Computed values

Q: What does DFT (r2SCAN) give for monoclinic CoPt₂NiSi₄ in Pm ((001) plane strained biaxially by +4.5%, remaining dimensions unchanged)?
A: The average DOS within approximately ±0.2 eV of the Fermi level is 0.323 states/eV per atom.